{"compound": "interstitial O in a stack of amorphous HfO2 between Ti3AlC(001) electrodes", "system": "1.8 Å from the electrode's outer plane at interface 2, 7.2×10¹³ per cm²", "method": "LAK", "remark": "one site in one model", "Bader electrons gained by the electrode from the defect": -0.95, "Bader partial charge of O [e]": -1.54}
{"compound": "interstitial F in a stack of amorphous SiO2 between Mo(110) electrodes with 1.8 more O per nm²", "system": "5.7 Å from the electrode's outer plane at interface 1, in the amorphous SiO2, 8.9×10¹³ per cm²", "method": "r2SCAN", "remark": "one site in one model", "Bader electrons gained by the electrode from the defect": -0.51, "Bader partial charge of F [e]": -0.87, "distance from the F atom to its nearest bonded neighbour, Si [Å]": 1.58}